With r2SCAN meta-GGA, we obtain for hexagonal Ca₅Al₅Bi [P6̄m2] a net magnetization of 0.00 Bohr magnetons per atom.